Calculated properties

An ordered monolayer of the alcohol C8H18O (R-OH → RO* + ½ H2, R = octyl) on bare (111)-oriented nickel surface (5.5 molecules per nm², 2 per cell) was studied in BEEF-vdW on rev-vdW-DF2 geometries (remark: not checked against measurements; uncertain by about 0.2 μB), where its change in the ferromagnetic slab's spin moment on coating equals 0.1 μB per molecule.